GFN1-xTB (tight binding) run on Rh7Ag in Fm-3m, +2.4% biaxial strain in the (001) plane finished: strain energy Es = 11.88 meV per atom, average in-plane stress (tensile positive) = 4.657 GPa